Simulation summary

| Formula | Case | Method | Remark | Result |
|---|---|---|---|---|
| amorphous In-Ga oxide (In:Ga = 2:1) | O atom (bonded to 4 In; 3.97 Å from the defect) at interstitial H (charge +1; as a hydroxyl; nearest metals In at 2.5 Å, In at 2.7 Å, In at 2.7 Å, In at 2.8 Å and In at 2.9 Å) | HSE06 on r²SCAN geometries | such values missed their lab check; a learned potential made the glass | quadrupole coupling C_Q of ¹⁷O 2.86 MHz |
| amorphous indium-zinc oxide (1:5 In:Zn) | O atom (bonded to 1 In and 3 Zn; 2.91 Å from the defect) at an O vacancy holding two H (charge 0; as two H on metals; the missing O was bonded to 2 In and 2 Zn; nearest metals Zn at 1.9 Å, In at 2.2 Å, In at 2.5 Å, Zn at 2.7 Å and Zn at 3.6 Å) | LAK on r²SCAN geometries | such values missed their lab check; a learned potential made the glass | quadrupole coupling C_Q of ¹⁷O -2.14 MHz |
| amorphous gallium-zinc oxide (5:1 Ga:Zn) | O atom (bonded to 3 Ga; 2.96 Å from the defect) at an O vacancy holding two H (charge 0; as two H on metals; the missing O was bonded to 3 Ga; nearest metals Ga at 1.7 Å, Ga at 1.9 Å, Ga at 2.0 Å, Ga at 3.2 Å and Zn at 3.2 Å) | LAK on r²SCAN geometries | such values missed their lab check; a learned potential made the glass; includes a lasting rearrangement of the glass | quadrupole coupling C_Q of ¹⁷O 5.24 MHz |
| amorphous indium-zinc oxide (2:1 In:Zn) | O atom (bonded to 1 In and 3 Zn; to 2 In and 2 Zn without the defect; 2.52 Å from the defect) at an O vacancy (charge +2; the missing O was bonded to 2 In and 2 Zn; nearest metals Zn at 2.0 Å, In at 2.2 Å, Zn at 2.3 Å, In at 2.4 Å and In at 3.6 Å) | HSE06 on r²SCAN geometries | such values missed their lab check; a learned potential made the glass; includes a lasting rearrangement of the glass; the sign means little, as η is near 1 | quadrupole coupling C_Q of ¹⁷O 3.62 MHz |
| In-Ga-Zn oxide (amorphous, 3:1:2 metal atomic ratio) | O atom (bonded to 3 In and 1 Ga; 3.96 Å from the defect) at an O vacancy with one H 2.1 Å away (charge -1; as H on metal; the missing O was bonded to 3 In; the metals nearest to the vacant site are In at 1.8 Å, In at 2.1 Å, In at 2.5 Å, In at 3.7 Å and In at 3.7 Å) | HSE06 on r²SCAN geometries | such values missed their lab check; a learned potential made the glass; the structure isn't a minimum in HSE06; it may ionize in a larger cell; metals trap two of the electrons, and in HSE06 such forms are almost never as stable as charge +1 | quadrupole coupling C_Q of ¹⁷O -2.23 MHz |
| amorphous InGaZnO4 | O atom (bonded to 3 In; 2.67 Å from the defect) at an O vacancy with one H 2.3 Å away (charge +1; as H on metal; the missing O was bonded to 1 In, 1 Ga and 2 Zn; the metals nearest to the vacant site are Ga at 2.0 Å, Zn at 2.2 Å, Zn at 2.4 Å, In at 3.0 Å and Ga at 3.1 Å) | LAK on r²SCAN geometries | such values missed their lab check; a learned potential made the glass | quadrupole coupling C_Q of ¹⁷O 4.44 MHz |
| amorphous indium-zinc oxide (1:1 In:Zn) | O atom (bonded to 1 In and 3 Zn; 2.77 Å from the defect) at an O vacancy (charge 0; the missing O was bonded to 1 In and 2 Zn; nearest metals In at 1.2 Å, Zn at 1.8 Å, Zn at 1.8 Å, In at 3.4 Å and Zn at 3.5 Å) | HSE06 on r²SCAN geometries | such values missed their lab check; a learned potential made the glass | quadrupole coupling C_Q of ¹⁷O 1.46 MHz |
| amorphous In2O3 | O atom (neighbours In at 2.15 Å (which has 5 O), In at 2.16 Å (6 O), In at 2.16 Å (6 O), In at 2.33 Å (6 O); 2.38 Å from the defect) at interstitial H (charge -1; as H on metal; nearest metals In at 1.7 Å, In at 2.2 Å, In at 2.6 Å, In at 2.8 Å and In at 2.9 Å) | HSE06 on r²SCAN geometries | such values missed their lab check; a learned potential made the glass; usually not the lowest form at this charge | quadrupole coupling C_Q of ¹⁷O 2.51 MHz; field-gradient asymmetry η 0.76 |
| amorphous indium-gallium oxide (1:5 In:Ga) | O atom (bonded to 1 In and 2 Ga; 3.89 Å from the defect) at interstitial H (charge -1; as a hydroxyl; nearest metals In at 2.5 Å, Ga at 2.6 Å, Ga at 2.6 Å, In at 3.0 Å and Ga at 3.2 Å) | LAK on r²SCAN geometries | such values missed their lab check; a learned potential made the glass; metals trap two of the electrons, and in HSE06 such forms are almost never as stable as charge +1 | quadrupole coupling C_Q of ¹⁷O 4.67 MHz |
| In-Ga-Zn oxide (amorphous, 2:1:2 metal atomic ratio) | O atom (bonded to 2 In and 2 Zn; to 2 In, 1 Ga and 1 Zn without the defect; 3.04 Å from the defect) at an O vacancy holding one H (charge +1; as H on metal; the missing O was bonded to 2 Ga and 1 Zn; nearest metals Ga at 1.7 Å, Zn at 2.1 Å, Ga at 2.8 Å, Zn at 2.9 Å and In at 3.4 Å) | HSE06 on r²SCAN geometries | such values missed their lab check; a learned potential made the glass; includes a lasting rearrangement of the glass | quadrupole coupling C_Q of ¹⁷O 2.78 MHz |
| In-Ga-Zn oxide (amorphous, 1:3:6 metal atomic ratio) | O atom (bonded to 4 Zn; 2.73 Å from the defect) at an O vacancy (charge +2; the missing O was bonded to 1 Ga and 3 Zn; nearest metals Zn at 1.7 Å, Ga at 2.3 Å, Ga at 2.6 Å, Zn at 2.8 Å and Zn at 2.8 Å) | HSE06 on r²SCAN geometries | such values missed their lab check; a learned potential made the glass; includes a lasting rearrangement of the glass | quadrupole coupling C_Q of ¹⁷O -1.52 MHz |
| amorphous gallium-zinc oxide (2:1 Ga:Zn) | O atom (bonded to 2 Ga and 1 Zn; 3.20 Å from the defect) at an O vacancy holding one H (charge +1; as H on metal; the missing O was bonded to 2 Ga and 1 Zn; nearest metals Zn at 1.9 Å, Ga at 2.0 Å, Ga at 2.5 Å, Ga at 3.1 Å and Ga at 3.2 Å) | r²SCAN | such values missed their lab check; a learned potential made the glass; the sign means little, as η is near 1 | quadrupole coupling C_Q of ¹⁷O 5.10 MHz; field-gradient asymmetry η 0.95 |
| In-Ga-Zn oxide (amorphous, 10:1:1 metal atomic ratio) | O atom (bonded to 4 In; 2.89 Å from the defect) at an O vacancy (charge 0; the missing O was bonded to 2 In and 1 Ga; nearest metals Ga at 1.5 Å, In at 1.6 Å, In at 2.3 Å, In at 3.2 Å and In at 3.5 Å) | HSE06 on r²SCAN geometries | such values missed their lab check; a learned potential made the glass | quadrupole coupling C_Q of ¹⁷O -2.05 MHz |
| amorphous Ga-Zn oxide (Ga:Zn = 1:5) | O atom (neighbours Ga at 1.84 Å (which has 4 O), Zn at 1.91 Å (3 O), Zn at 1.99 Å (4 O); 3.03 Å from the defect) at an O vacancy (charge +2; the missing O was bonded to 1 Ga and 3 Zn; nearest metals Zn at 2.3 Å, Zn at 2.4 Å, Zn at 2.5 Å, Ga at 3.1 Å and Zn at 3.4 Å) | LAK on r²SCAN geometries | such values missed their lab check; a learned potential made the glass; includes a lasting rearrangement of the glass | quadrupole coupling C_Q of ¹⁷O -2.94 MHz; field-gradient asymmetry η 0.82 |
| In-Ga-Zn oxide (amorphous, 5:1:6 metal atomic ratio) | O atom (neighbours Zn at 1.96 Å (which has 4 O), Zn at 1.98 Å (4 O), Zn at 2.03 Å (4 O), In at 2.20 Å (5 O); 2.44 Å from the defect) at an O vacancy (charge 0; the missing O was bonded to 2 In and 2 Zn; nearest metals In at 1.6 Å, In at 1.9 Å, Zn at 2.3 Å, Zn at 2.7 Å and Zn at 2.9 Å) | r²SCAN | such values missed their lab check; a learned potential made the glass | quadrupole coupling C_Q of ¹⁷O 2.10 MHz; field-gradient asymmetry η 0.81 |
| amorphous Ga2O3 | O atom (bonded to 3 Ga; 3.25 Å from the defect) at interstitial H (charge +1; as a hydroxyl; nearest metals Ga at 2.3 Å, Ga at 2.4 Å, Ga at 2.4 Å, Ga at 2.5 Å and Ga at 2.9 Å) | HSE06 on r²SCAN geometries | such values missed their lab check; a learned potential made the glass | quadrupole coupling C_Q of ¹⁷O 4.90 MHz |
| In-Ga-Zn oxide (amorphous, 1:4:1 metal atomic ratio) | O atom (bonded to 1 In, 2 Ga and 1 Zn at 1.86 to 2.31 Å), defect-free quenched configuration #4 | r²SCAN | such values missed their lab check; a learned potential made the glass | quadrupole coupling C_Q of ¹⁷O -3.45 MHz; field-gradient asymmetry η 0.33 |
| In-Ga-Zn oxide (amorphous, 4:1:1 metal atomic ratio) | O atom (bonded to 3 In and 1 Zn; 3.73 Å from the defect) at interstitial H (charge -1; as a hydroxyl; nearest metals Ga at 2.5 Å, Ga at 2.5 Å, In at 2.6 Å, In at 2.7 Å and In at 2.8 Å) | HSE06 on r²SCAN geometries | such values missed their lab check; a learned potential made the glass; the structure isn't a minimum in HSE06; metals trap two of the electrons, and in HSE06 such forms are almost never as stable as charge +1 | quadrupole coupling C_Q of ¹⁷O 1.76 MHz |
| amorphous gallium-zinc oxide (1:2 Ga:Zn) | O atom (bonded to 1 Ga and 3 Zn; 2.54 Å from the defect) at an O vacancy with one H 3.8 Å away (charge -1; as H on metal; the missing O was bonded to 2 Ga and 1 Zn; the metals nearest to the vacant site are Zn at 1.7 Å, Ga at 1.8 Å, Zn at 2.1 Å, Zn at 2.4 Å and Zn at 2.8 Å) | HSE06 on r²SCAN geometries | such values missed their lab check; a learned potential made the glass; metals trap two of the electrons, and in HSE06 such forms are almost never as stable as charge +1 | quadrupole coupling C_Q of ¹⁷O -2.90 MHz |
| In-Ga-Zn oxide (amorphous, 3:1:1 metal atomic ratio) | O atom (neighbours Ga at 1.90 Å (which has 5 O), In at 2.01 Å (4 O), In at 2.03 Å (5 O); 2.67 Å from the defect) at an O vacancy (charge 0; the missing O was bonded to 4 In; nearest metals In at 1.9 Å, In at 2.3 Å, In at 2.6 Å, In at 2.6 Å and In at 2.8 Å) | r²SCAN | such values missed their lab check; a learned potential made the glass; it may ionize in a larger cell | quadrupole coupling C_Q of ¹⁷O 5.68 MHz; field-gradient asymmetry η 0.20 |
| In-Ga-Zn oxide (amorphous, 1:1:4 metal atomic ratio) | O atom (bonded to 1 Ga and 2 Zn; 3.19 Å from the defect) at an O vacancy (charge 0; the missing O was bonded to 2 In and 2 Zn; nearest metals In at 1.5 Å, Zn at 1.8 Å, Zn at 2.2 Å, Ga at 3.0 Å and In at 3.1 Å) | HSE06 on r²SCAN geometries | such values missed their lab check; a learned potential made the glass | quadrupole coupling C_Q of ¹⁷O 4.21 MHz |
| In-Ga-Zn oxide (amorphous, 1:3:2 metal atomic ratio) | O atom (bonded to 2 Ga and 1 Zn; 2.98 Å from the defect) at interstitial H (charge -1; as H on metal; nearest metals Zn at 1.8 Å, In at 2.0 Å, Zn at 2.6 Å, Ga at 2.8 Å and Ga at 2.9 Å) | r²SCAN | such values missed their lab check; a learned potential made the glass; usually not the lowest form at this charge | quadrupole coupling C_Q of ¹⁷O 5.50 MHz; field-gradient asymmetry η 0.34 |
| amorphous indium-zinc oxide (1:2 In:Zn) | O atom (bonded to 2 In and 2 Zn; to 1 In and 2 Zn without the defect; 3.96 Å from the defect) at an O vacancy (charge +2; the missing O was bonded to 1 In and 3 Zn; nearest metals Zn at 2.0 Å, Zn at 2.1 Å, Zn at 2.5 Å, In at 2.8 Å and In at 2.9 Å) | r²SCAN | such values missed their lab check; a learned potential made the glass; includes a lasting rearrangement of the glass | quadrupole coupling C_Q of ¹⁷O 1.42 MHz; field-gradient asymmetry η 0.69 |
| In-Ga-Zn oxide (amorphous, 3:2:1 metal atomic ratio) | O atom (bonded to 1 In, 2 Ga and 1 Zn at 1.85 to 2.32 Å), defect-free quenched configuration #7 | r²SCAN | such values missed their lab check; a learned potential made the glass | quadrupole coupling C_Q of ¹⁷O 3.21 MHz; field-gradient asymmetry η 0.17 |